Calculated properties

Q: What does RPBE give for Ni4O8SiTi (space group F-43m)?
A: The electron effective mass is 1.88 electron masses.

Task: estimate the MACE-MPA-0 (machine-learned potential) result for zinc silicon nitride (space group R-3m).
Answer: formation energy -0.34 eV per atom

Q: What does DFT (LDA) give for ilmenite-type MgGeO3 (space group R-3)?
A: The bulk modulus is 184 GPa.
Experiment gives it a bulk modulus of 187 GPa (ilmenite structure, isothermal, pressure derivative assumed 4, static compression).

Task: estimate the DFT-PBE result for C5Si3Ti2 (space group P3m1) (remark: doubtful).
Answer: hole mass (harmonic mean over directions) 0.899 m_e